Computed values

Sn adatom on free-standing single-layer hexagonal BN with a four-atom vacancy (one N plus its three nearest neighbours) whose 6 rim atoms are singly H-terminated, transition-state structure for through-plane migration across the sheet by r2SCAN+rVV10 => deformation energy of the sheet 0.99 eV
single Y atom on freestanding 1H-phase MoS<sub>2</sub> monolayer with both S atoms removed from each of two neighbouring columns, transition-state structure for through-plane migration across the sheet by r2SCAN+rVV10 => deformation energy of the sheet 2.41 eV
lone ruthenium adatom on suspended monolayer 1H-WSe<sub>2</sub> with one W and three of its coordinating Se atoms missing, cut from the upper surface, transition-state structure for through-plane migration across the sheet by r2SCAN+rVV10 => deformation energy of the sheet 1.20 eV
isolated Al atom on suspended single-layer h-BN with a V_B defect whose 3 nearest-neighbour atoms are replaced by O, transition-state structure for through-plane migration across the sheet by r2SCAN+rVV10 => deformation energy of the sheet 6.57 eV
one W atom on free-standing monolayer 1T-PtS2 with two S vacancies, one in each face and as close as they can be, at the transition state for passing through by r2SCAN+rVV10 => deformation energy of the sheet 5.28 eV
one Cr atom on free-standing monolayer 1H-MoTe2 with two Te vacancies, one in each face and as close as they can be, at the transition state for passing through by r2SCAN+rVV10 => deformation energy of the sheet 2.17 eV
Cu/1H-NbS<sub>2</sub> monolayer with one upper-face S monovacancy (one Cu atom, no substrate), transition-state structure for through-plane migration across the sheet by rev-vdW-DF2 => deformation energy of the sheet 2.94 eV
one Fe atom on free-standing monolayer 1H-NbS2 with one S vacancy in the upper face, at the transition state for passing through by rev-vdW-DF2 => deformation energy of the sheet 2.01 eV
Na single atom + V_Te(top) + V_Te(bottom), same column, in free-standing 1H-MoTe<sub>2</sub> monolayer, transition-state structure for through-plane migration across the sheet by r2SCAN+rVV10 => deformation energy of the sheet 1.74 eV
Sb single atom on divacancy-defective freestanding h-BN monolayer, transition-state structure for through-plane migration across the sheet by r2SCAN+rVV10 => deformation energy of the sheet 2.30 eV
single Co atom on freestanding 1H-phase WSe<sub>2</sub> monolayer with both Se atoms removed from each of two neighbouring columns, transition-state structure for through-plane migration across the sheet by r2SCAN+rVV10 => deformation energy of the sheet 2.31 eV
one Sr atom on free-standing monolayer h-BN with a four-atom hole (one B and its three neighbours), at the transition state for passing through by r2SCAN+rVV10 => deformation energy of the sheet 0.77 eV
one Ru atom on free-standing pristine monolayer 1H-MoS2, at 6% biaxial tension, at the transition state for passing through by r2SCAN+rVV10 => deformation energy of the sheet 4.83 eV
single Rh atom on freestanding graphene with a H-terminated four-atom hole (one C and its three neighbours), one H on each of 6 rim atoms, transition-state structure for through-plane migration across the sheet by r2SCAN+rVV10 => deformation energy of the sheet 1.51 eV
V/1H-MoS<sub>2</sub> monolayer with one upper-face S monovacancy (one V atom, no substrate), transition-state structure for through-plane migration across the sheet by r2SCAN+rVV10 => deformation energy of the sheet 5.35 eV
isolated Bi atom on free-standing monolayer h-BN with a tetravacancy (one N and its 3 neighbours removed) whose 6 rim sites are occupied by O, transition-state structure for through-plane migration across the sheet by r2SCAN+rVV10 => deformation energy of the sheet 0.25 eV